Computed values

Crystal  System  Theory  Result
TS of the ligand exchange RuHF4(g) + SiH4(g) → RuH2F3(g) + SiH3F(g)  quartet path  ωB97X-D3(BJ)  Ru-F distance (breaking bond) 2.05 Å; Ru-F Mayer bond order (breaking bond) 0.40; Si-H distance (breaking bond) 1.70 Å; Si-H Mayer bond order (breaking bond) 0.44; Ru-H distance (forming bond) 1.82 Å; Ru-H Mayer bond order (forming bond) 0.49
transition state for the gas-phase protolysis reaction RuOF4 + HCOOH → RuO(HCOO)F3 + HF  singlet reaction channel  ωB97X-V  Ru-F distance (breaking bond) 2.76 Å; Ru-F Mayer bond order (breaking bond) 0.17; H-O distance (breaking bond) 1.61 Å; H-O Mayer bond order (breaking bond) 0.12; Ru-O distance (forming bond) 1.94 Å; Ru-O Mayer bond order (forming bond) 0.77